First-principles data

Task: estimate the MACE-MPA-0 (machine-learned potential) result for the Sr-Mg-Pt-Pb compound SrMg₂PtPb (I4mm) (remark: doubtful: it relaxed to a cell whose proportions differ from the given one's by over 8%).
Answer: B0 40 GPa

Task: estimate the HSE result for the Mo-Pt-Rh compound Mo₂PtRh (I4/mmm).
Answer: lowest zone-center optical phonon frequency (negative if imaginary) 99.08 1/cm

Q: What does r²SCAN give for RbAsS2 (Cc) (+1% biaxial strain in the (010) plane)?
A: The lowest zone-center optical phonon frequency (negative if imaginary) is 31.02 1/cm, the mean clamped-ion dielectric constant is 3.910 and the long-wavelength index of refraction (isotropic average) is 1.977.

Task: estimate the r²SCAN result for RbScO₂ (rubidium scandium oxide) (P6₃/mmc) (under 6 GPa pressure) (remark: without LO-TO splitting).
Answer: highest phonon wavenumber at q = 0 (without LO–TO splitting) 627 1/cm